AgSiF6 [P-1]
functional: PBE+D3(BJ)
near-Fermi-level density of states (DOS, window half-width ≈ 0.2 eV): 0.687 states/eV per atom

AlBN2 [Pmc21], (010) face, thickness t = 20.1 Å
functional: vdW-DF
remark: doubtful: it includes the strain energy of another functional's geometry
γ_surf: 2.96 J m⁻²

CaBi2 [Cmcm], (001) surface, 4.5 Å film
functional: r²SCAN
mean nearest-neighbour distance: 3.077 Å
slab thickness d between the centres of the outermost atoms: 2.754 Å
shortest nearest-neighbor distance: 2.950 Å

wurtzite CdSe [P63mc], (10-10) surface, 14.9 Å film
functional: GGA-PBEsol
γ_surf: 0.30 J m⁻²